Computed values

At the r²SCAN level, a (100)-oriented tetragonal AgBiSTe surface (space group P4/nmm, tetragonal) (9.4 Å thin film) shows an electron affinity of 4.5 eV.
According to HISS, an isolated sheet of monoclinic CoC₄N₂H₈O₄ (space group C2/m, monoclinic) (2 ML) has an electron affinity of 2.4 eV.
At the r²SCAN level, a (110)-oriented orthorhombic Cs₂Pd₃S₄ surface (space group Fmmm, orthorhombic) (5.4 Å thin film) shows an electron affinity of 3.0 eV.
At the r²SCAN level, a (100)-oriented tetragonal AgAlMg₂S₄ surface (space group I4̄2m, tetragonal) (5.7 Å thin film) shows an electron affinity of 4.3 eV.
According to vdW-DF-C09, Te_In⁰ in a sheet of AuInTe₂ (32 atoms/cell) has an electron affinity of 4.4 eV.
At the LDA level, a (101̄0)-oriented rhombohedral K₄Sb₂Zn surface (space group R3̄m, rhombohedral) (8.6 Å thin film) shows an electron affinity of 2.2 eV.
At the HISS level, Na_Li in a sheet of I₆Li₂Pd (1 out of 8) shows an electron affinity of 5.4 eV.
According to r²SCAN, a (100)-oriented orthorhombic O₃Sr surface (space group Aea2, orthorhombic) (14.7 Å thin film) has an electron affinity of 1.5 eV.
According to r2SCAN+rVV10, an isolated sheet of rhombohedral S₂W (2 ML) (remark: doubtful) has an electron affinity of 4.0 eV.
At the AM05 level, the (001) surface of BaScCuTe3 (space group P21/m) (9.2 Å film) shows an electron affinity of 3.8 eV.
According to GGA-PBEsol, a (112̄0) slab of BiFrZn (~9 Å thick, outermost Bi replaced by Sb) has an electron affinity of 2.7 eV.
According to r2SCAN+D3(BJ)-ATM+SOC, an isolated sheet of rhombohedral InS (space group R3̄m, rhombohedral) (2 ML) has an electron affinity of 4.6 eV.
At the HISS+SOC level, an isolated sheet of monoclinic BrRhTe (space group C2/m, monoclinic) (2 ML) shows an electron affinity of 4.2 eV.
At the r2SCAN+D4 level, a (100)-oriented monoclinic AlGaP₂ surface (space group C2/m, monoclinic) (19.3 Å thin film) shows an electron affinity of 3.9 eV.
At the HSE level, a (0001)-oriented rhombohedral Sc₂Te₃ surface (space group R3̄c, rhombohedral) (9.9 Å thin film) shows an electron affinity of 4.6 eV.
At the r²SCAN level, a (110)-oriented cubic BNbO₄ surface (space group F4̄3m, cubic) (13.4 Å thin film) shows an electron affinity of 4.7 eV.
According to SG4, a (112̄0)-oriented hexagonal LaPPd surface (space group P6₃/mmc, hexagonal) (8.5 Å thin film) has an electron affinity of 3.1 eV.
At the HISS level, an isolated sheet of trigonal GeI₂La₂ (space group P3̄m1, trigonal) (layer number N = 1) shows an electron affinity of 4.5 eV.
At the r²SCAN level, a (100)-oriented orthorhombic AuKO₂ surface (space group Cmcm, orthorhombic) (10.8 Å thin film) shows an electron affinity of 2.8 eV.
At the r2SCAN+rVV10 level, a (100)-oriented tetragonal Pb₃Se₄Sn surface (space group I4/mmm, tetragonal) (9.1 Å thin film) shows an electron affinity of 3.7 eV.
At the r2SCAN+D3(BJ)-ATM level, a (010)-oriented monoclinic Ga₂Ge₂O₇ surface (space group P2₁/c, monoclinic) (9.7 Å thin film) shows an electron affinity of 5.5 eV.
At the HISS level, a (100)-oriented tetragonal ClKMoO₅P surface (space group P4/nmm, tetragonal) (9.7 Å thin film) shows an electron affinity of 3.8 eV.
According to GGA-PBEsol, the (11-20) surface of La2FePdO6 (space group R-3) (8.5 Å film) (remark: not the ground state) has an electron affinity of 4.8 eV.
According to r²SCAN, the (010) surface of MgZnTe2 (space group Pna21) (8.9 Å film) has an electron affinity of 3.0 eV.